Relaxed structures from a DFT study of the aqueous cleavage of the Si-N bond of Si(NH2)2-NH in the ring Si(NH2)2NH(SiH2NH)3 (a cluster model of silicon nitride) by water; 3 further explicit waters

They can include metastable forms and fragments. Learned potentials proposed many of the starting structures.

The reactants' complex (22 H, 6 N, 4 O and 4 Si atoms, singlet), relaxed in B3LYP-D4 in a continuum of water:
36
pbc="F F F"
N 1.617 -0.225 0.099
Si 0.276 -0.348 1.208
N 0.76 0.581 2.588
N -0.045 -2.027 1.467
Si 0.687 -3.398 0.715
N 0.406 -3.374 -0.99
Si -1.074 -2.957 -1.787
N -1.503 -1.283 -1.753
Si -2.275 -0.418 -0.467
N -1.158 0.359 0.597
O 1.805 2.334 -0.915
O -0.644 2.826 -2.046
O -1.492 3.551 0.547
O 1.086 3.261 1.647
H 1.526 -0.786 -0.751
H 2.539 -0.418 0.497
H 1.653 0.329 3.016
H 0.065 0.666 3.331
H -0.766 -2.245 2.157
H 2.16 -3.454 0.891
H 0.077 -4.577 1.382
H 1.204 -3.588 -1.59
H -2.184 -3.666 -1.107
H -0.933 -3.39 -3.197
H -0.996 -0.695 -2.419
H -3.094 -1.433 0.239
H -3.153 0.653 -0.997
H -1.244 1.378 0.655
H 1.778 1.387 -0.575
H 2.641 2.422 -1.398
H 0.282 2.661 -1.741
H -0.572 3.541 -2.694
H -1.277 3.371 -0.394
H -0.616 3.519 0.996
H 0.992 2.349 2.03
H 1.47 3.091 0.76

The products' complex (22 H, 6 N, 4 O and 4 Si atoms, singlet), relaxed in B3LYP-D4 in a continuum of water:
36
pbc="F F F"
N 1.094 1.675 1.507
Si 1.515 0.584 -0.101
N 2.131 -0.517 -1.7
N 1.224 -0.9 0.768
Si 0.679 -1.293 2.354
N -0.839 -0.55 2.724
Si -2.3 -0.653 1.795
N -2.27 -2.013 0.742
Si -1.812 -2.14 -0.931
N -1.711 -0.64 -1.745
O 0.568 1.781 -3.54
O -1.379 3.086 -0.295
O 0.381 1.295 -0.982
O 3.053 1.266 0.013
H 1.099 2.662 1.238
H 1.762 1.583 2.278
H 2.933 -1.134 -1.532
H 1.372 -1.11 -2.047
H 1.38 -1.746 0.223
H 0.638 -2.777 2.391
H 1.597 -0.822 3.425
H -0.921 -0.145 3.658
H -3.428 -0.751 2.758
H -2.5 0.552 0.958
H -2.407 -2.914 1.209
H -2.82 -2.99 -1.62
H -0.49 -2.812 -1.047
H -2.578 -0.143 -1.946
H 0.498 1.574 -2.553
H -0.974 0.03 -1.479
H -0.682 2.395 -0.545
H 0.162 1.477 1.886
H 3.713 1.016 -0.646
H 2.383 0.094 -2.483
H 0.044 1.092 -3.973
H -1.111 3.889 -0.764

An intermediate (22 H, 6 N, 4 O and 4 Si atoms, singlet), relaxed in B3LYP-D4 in a continuum of water:
36
pbc="F F F"
N 1.433 -2.312 0.349
Si 0.504 -0.515 0.505
N 1.006 -0.475 2.183
N -1 -1.296 0.075
Si -2.491 -0.43 0.29
N -2.799 0.819 -0.865
Si -1.866 2.192 -1.343
N -0.353 1.872 -2.146
Si 1.226 1.66 -1.451
N 1.558 0.105 -0.754
O -0.797 -1.046 -2.902
O 4.064 0.538 0.669
O -1.023 -1.664 3.749
O -0.353 1.032 0.553
H 1.084 -2.993 1.031
H 1.299 -2.732 -0.576
H 1.064 0.444 2.622
H 2.031 -0.553 -1.374
H -1.072 -2.312 0.052
H -3.571 -1.435 0.07
H -2.651 0.065 1.681
H -3.555 0.598 -1.514
H -1.698 3.16 -0.235
H -2.698 2.854 -2.388
H -0.335 2.187 -3.118
H 1.548 2.733 -0.481
H 2.168 1.796 -2.597
H 3.839 0.804 1.573
H -0.88 -1.274 -1.951
H -0.672 -0.077 -2.855
H 3.191 0.417 0.226
H 2.446 -2.247 0.494
H -0.299 1.6 1.332
H 1.824 -1.013 2.467
H -0.324 -1.244 3.177
H -1.85 -1.257 3.451

An intermediate (22 H, 6 N, 4 O and 4 Si atoms, singlet), relaxed in B3LYP-D4 in a continuum of water:
36
pbc="F F F"
N -0.276 -2.269 0.543
Si 0.642 -0.947 -0.098
N 1.952 -2.29 -0.818
N 0.333 -0.344 -1.707
Si -1.078 -0.541 -2.672
N -1.412 0.956 -3.464
Si -1.123 2.491 -2.729
N -1.51 2.464 -1.04
Si -0.484 2.071 0.275
N -0.617 0.331 0.738
O 1.734 1.454 2.727
O -0.312 0.196 3.504
O 1.948 -0.302 0.684
O 0.39 -2.346 3.418
H -1.249 -2.137 0.807
H -0.15 -3.209 0.173
H 2.37 -2.865 -0.079
H 2.731 -1.824 -1.292
H 1.176 -0.127 -2.244
H -2.147 -0.96 -1.727
H -0.973 -1.582 -3.729
H -1.844 0.933 -4.388
H 0.305 2.886 -2.801
H -1.955 3.495 -3.434
H -2.505 2.538 -0.818
H 0.912 2.343 -0.1
H -0.892 2.824 1.48
H -0.568 0.252 1.796
H 0.911 0.993 3.162
H 0.095 -1.395 3.556
H -1.572 0.03 0.508
H -0.96 0.615 4.087
H 1.854 0.371 1.408
H 1.535 -2.931 -1.501
H 2.479 1.288 3.323
H 0.26 -2.461 2.452

An intermediate (22 H, 6 N, 4 O and 4 Si atoms, singlet), relaxed in B3LYP-D4 in a continuum of water:
36
pbc="F F F"
N -0.504 2.584 1.463
Si -0.192 1.221 0.453
N 0.245 2.512 -1.043
N -1.566 0.581 -0.436
Si -1.776 -0.035 -2.019
N -1.004 -1.587 -2.193
Si -1.07 -2.861 -1.013
N -0.298 -2.453 0.474
Si -0.993 -1.73 1.857
N -0.674 0.029 2.076
O 3.365 2.091 0.266
O 1.858 -0.673 -1.986
O 1.248 0.516 0.295
O 2.231 -1.297 1.872
H -0.331 3.542 1.173
H -0.676 2.527 2.461
H 0.529 2.022 -1.895
H -0.529 3.13 -1.302
H -2.434 0.594 0.101
H -3.243 -0.116 -2.251
H -1.176 0.833 -3.065
H -0.906 -1.911 -3.159
H -2.473 -3.189 -0.655
H -0.408 -4.036 -1.627
H 0.723 -2.49 0.48
H -2.462 -1.832 1.73
H -0.523 -2.371 3.103
H -1.495 0.438 2.538
H 3.819 1.893 -0.566
H 0.097 0.161 2.74
H 1.668 -0.205 -1.12
H 0.991 -1.072 -2.194
H 1.863 -0.564 1.278
H 1.039 3.106 -0.788
H 2.557 1.49 0.266
H 2.502 -0.849 2.686

A reactant or product on its own (16 H, 6 N, 1 O and 4 Si atoms, singlet), relaxed in B3LYP-D4 in a continuum of water:
27
pbc="F F F"
N -1.148 2.3 0.622
Si 0.518 2.658 0.24
N 1.398 1.236 -0.136
Si 2.403 0.266 0.871
N 1.486 -0.618 2.042
Si -0.071 -1.336 1.806
N -0.288 -1.86 0.177
Si -1.09 -1.172 -1.187
N -1.935 -2.442 -1.966
N 0.047 -0.443 -2.27
O -2.101 0.029 -0.694
H -1.333 1.953 1.566
H -1.816 3.049 0.424
H 0.443 3.575 -0.923
H 1.234 3.313 1.366
H 1.052 0.734 -0.975
H 3.151 -0.636 -0.044
H 3.373 1.101 1.622
H 1.92 -0.758 2.956
H -1.174 -0.39 2.1
H -0.167 -2.478 2.751
H 0.24 -2.705 -0.054
H -2.576 -3.029 -1.435
H -2.274 -2.313 -2.917
H -0.33 0.155 -3.006
H 0.768 -1.043 -2.672
H -1.732 0.853 -0.266
